Computed values

LC-ωPBE-D3(BJ)/SMD//B3LYP-D4 with no outer waters run on aqueous conversion of [Sn(C3H4N2)2(H2O)3]²⁺ (roughly square pyramidal, singlet, ligand bound by 2 ring N, protonated at ring N ×2) to [Sn(C3H4N2)2(H2O)2]²⁺ (seesaw, singlet, ligand bound by 2 ring N, protonated at ring N ×2), balanced by liquid water; ligand, in any protonation state: pyrazole (remark: not checked against measurements) finished: standard Gibbs energy change at 25 °C = -8.9 kJ/mol